With r²SCAN, for the best-conducting or the mean polarisation, we obtain for tetragonal IrLaCa4 (space group I4/m, #87) (remark: above a zero of ε1 at 0.77 eV that is too damped to count) an energy of the lowest plasmon for the best-conducting or the mean polarisation of 10.24 eV. With r²SCAN, for the best-conducting or the mean polarisation, we obtain for Ba2ZrWO6 (space group Fm-3m) an energy of the lowest plasmon for the best-conducting or the mean polarisation of 0.83 eV. Calculations on tetragonal lanthanum diselenide (space group P4/nmm, #129) with r²SCAN, for the best-conducting or the mean polarisation yield an energy of the lowest plasmon for the best-conducting or the mean polarisation of 2.15 eV. Calculations on monoclinic ZrY5N4F4 (space group P2/m, #10) with r²SCAN+D4, for the best-conducting or the mean polarisation yield an energy of the lowest plasmon for the best-conducting or the mean polarisation of 2.78 eV. With r²SCAN+rVV10, for the best-conducting or the mean polarisation, we obtain for orthorhombic TiZr2S3Cl3 (space group Pmmn, #59) an energy of the lowest plasmon for the best-conducting or the mean polarisation of 1.96 eV. With r²SCAN, for the best-conducting or the mean polarisation, we obtain for cubic Ta3ScC4 (space group Pm-3m, #221) (remark: above a zero of ε1 at 1.89 eV that is too damped to count) an energy of the lowest plasmon for the best-conducting or the mean polarisation of 22.83 eV. Calculations on rhombohedral Ti3MgN4 (space group R-3m, #166) with r²SCAN, for the best-conducting or the mean polarisation yield an energy of the lowest plasmon for the best-conducting or the mean polarisation of 1.93 eV. Calculations on hexagonal ordered Hf0.5Zr0.5 (space group P-6m2, #187) with r²SCAN, for the best-conducting or the mean polarisation (remark: above a zero of ε1 at 0.56 eV that is too damped to count) yield an energy of the lowest plasmon for the best-conducting or the mean polarisation of 9.31 eV. With PBEsol, for the best-conducting or the mean polarisation, we obtain for tetragonal SnAu2Li2Sb (space group P-4m2, #115) (wavelength: 633, thickness: 10) (remark: above a zero of ε1 at 2.72 eV that is too damped to count) an energy of the lowest plasmon for the best-conducting or the mean polarisation of 11.61 eV. Calculations on orthorhombic Ta3H2 (space group Cccm, #66) with r²SCAN+rVV10, for the best-conducting or the mean polarisation (remark: above a zero of ε1 at 1.05 eV that is too damped to count) yield an energy of the lowest plasmon for the best-conducting or the mean polarisation of 22.70 eV. With r²SCAN, for the best-conducting or the mean polarisation, we obtain for orthorhombic RaN4 (space group Pnma, #62) an energy of the lowest plasmon for the best-conducting or the mean polarisation of 3.14 eV. With r²SCAN+rVV10, for the best-conducting or the mean polarisation, we obtain for trigonal LaSr2Ge3O9 (space group P-3m1, #164) an energy of the lowest plasmon for the best-conducting or the mean polarisation of 1.85 eV. With r²SCAN, for the best-conducting or the mean polarisation, we obtain for MgHf2ZrN4 (space group P4/mmm) an energy of the lowest plasmon for the best-conducting or the mean polarisation of 2.66 eV. With r²SCAN, for the best-conducting or the mean polarisation, we obtain for Nb2MoC2Cl2 (space group R-3m) (remark: above a zero of ε1 at 0.52 eV that is too damped to count) an energy of the lowest plasmon for the best-conducting or the mean polarisation of 10.77 eV. With r²SCAN, for the best-conducting or the mean polarisation, we obtain for Ti3Nb3W2O16 (space group C2) (remark: above a zero of ε1 at 1.32 eV that is too damped to count) an energy of the lowest plasmon for the best-conducting or the mean polarisation of 3.49 eV. Calculations on monoclinic LaSrC4 (space group C2/m, #12) with r²SCAN, for the best-conducting or the mean polarisation yield an energy of the lowest plasmon for the best-conducting or the mean polarisation of 2.14 eV. Calculations on CdBi2O (space group Pmna) (wavelength: 633, thickness: 10) with r²SCAN, for the best-conducting or the mean polarisation (remark: above a zero of ε1 at 5.35 eV that is too damped to count) yield an energy of the lowest plasmon for the best-conducting or the mean polarisation of 10.56 eV. Calculations on orthorhombic Al5Cu (space group Cmcm, #63) with r²SCAN, for the best-conducting or the mean polarisation yield an energy of the lowest plasmon for the best-conducting or the mean polarisation of 16.37 eV. Calculations on tetragonal Ta5As4 (space group I4/m, #87) with r²SCAN+rVV10, for the best-conducting or the mean polarisation (remark: above a zero of ε1 at 0.56 eV that is too damped to count) yield an energy of the lowest plasmon for the best-conducting or the mean polarisation of 21.30 eV. With r²SCAN, for the best-conducting or the mean polarisation, we obtain for rhombohedral AlInAu (space group R-3m, #166) (remark: above a zero of ε1 at 2.03 eV that is too damped to count) an energy of the lowest plasmon for the best-conducting or the mean polarisation of 11.33 eV. Calculations on hexagonal TaMgN2 (space group P6_3/mmc, #194) with r²SCAN, for the best-conducting or the mean polarisation yield an energy of the lowest plasmon for the best-conducting or the mean polarisation of 1.01 eV. With r²SCAN, for the best-conducting or the mean polarisation, we obtain for rhombohedral rhodium ditelluride (space group R-3m, #166) (remark: above a zero of ε1 at 1.46 eV that is too damped to count) an energy of the lowest plasmon for the best-conducting or the mean polarisation of 18.96 eV. Calculations on orthorhombic Sn4CdPr2 (space group Pnma, #62) with r²SCAN, for the best-conducting or the mean polarisation yield an energy of the lowest plasmon for the best-conducting or the mean polarisation of 12.89 eV. With r²SCAN+rVV10, for the best-conducting or the mean polarisation, we obtain for rhombohedral PdBiY4Se3 (space group R3m, #160) (remark: above a zero of ε1 at 1.83 eV that is too damped to count) an energy of the lowest plasmon for the best-conducting or the mean polarisation of 14.80 eV. Calculations on hexagonal PdCa9 (space group P6_3/mcm, #193) (wavelength: 633, thickness: 10) with r²SCAN, for the best-conducting or the mean polarisation yield an energy of the lowest plasmon for the best-conducting or the mean polarisation of 4.02 eV. With r²SCAN, for the best-conducting or the mean polarisation, we obtain for monoclinic Ti4Li3O8 (space group Cm, #8) an energy of the lowest plasmon for the best-conducting or the mean polarisation of 1.54 eV. With r²SCAN, for the best-conducting or the mean polarisation, we obtain for rhombohedral MnSb7 (space group R-3m, #166) an energy of the lowest plasmon for the best-conducting or the mean polarisation of 15.49 eV. Calculations on tetragonal In4CoCu11S16 (space group P-4m2, #115) (wavelength: 555, thickness: 200) with r²SCAN+rVV10, for the best-conducting or the mean polarisation (remark: above a zero of ε1 at 1.77 eV that is too damped to count) yield an energy of the lowest plasmon for the best-conducting or the mean polarisation of 17.87 eV. Calculations on rhombohedral TaZr4Ca3N8 (space group R-3m, #166) with r²SCAN, for the best-conducting or the mean polarisation yield an energy of the lowest plasmon for the best-conducting or the mean polarisation of 2.02 eV. Calculations on OsIr2Al2Ge5 (space group I4/mmm) with r²SCAN, for the best-conducting or the mean polarisation (remark: above a zero of ε1 at 0.77 eV that is too damped to count) yield an energy of the lowest plasmon for the best-conducting or the mean polarisation of 20.30 eV. Calculations on rhombohedral Al14Zn3Ta2Ge (space group R-3m, #166) (wavelength: 633, thickness: 10) with PBEsol, for the best-conducting or the mean polarisation yield an energy of the lowest plasmon for the best-conducting or the mean polarisation of 15.95 eV. Calculations on tetragonal Nb12HfO29 (space group I-4m2, #119) (wavelength: 633, thickness: 10) with r²SCAN, for the best-conducting or the mean polarisation yield an energy of the lowest plasmon for the best-conducting or the mean polarisation of 1.85 eV.